Computed values

TS1, in water, for the HF2⁻ anion, accompanied by NH4⁺, cleaving the Ti-O bond of Ti(OH)3-OTi(OH)3 (TiO2 cluster model), 3 further explicit waters, etchant at 1 mol/L, its parts already together, a path on which the metal first binds the new group; at this point: Ti-F forms and H transfer by B3LYP-D4/C-PCM → length of the Ti–O bond to the leaving group 1.758 angstrom, magnitude of the unstable-mode frequency 80 cm⁻¹, Ti···F distance for the bond being formed 2.557 angstrom, angle between the forming bond and the leaving-group bond 75 deg